| formula | space group | case | lab value | method | remark | result |
|---|---|---|---|---|---|---|
| ordered Sb2S1.5Te1.5 | P2_1/m, #11 | - | - | MACE-MPA-0+D3(BJ) (machine-learned potential) | - | ΔEf -0.21 eV atom⁻¹ |
| ScInGa2O6 | R3, #146 | - | - | PBE | - | ΔEf -2.15 eV atom⁻¹ |
| Al3P2As | P3m1, #156 | (11-20) slab, d_slab = 9.9 Å | - | RPBE+D3 | - | CBM depth below vacuum 4.51 eV |
| 2H-Ag | - | (11-20) slab, d_slab = 4.4 Å | Ag (Fm-3m): mean surface energy = 1.14 J/m² | LDA | doubtful: it includes the strain energy of another functional's geometry | surface energy γ 1.37 J/m² |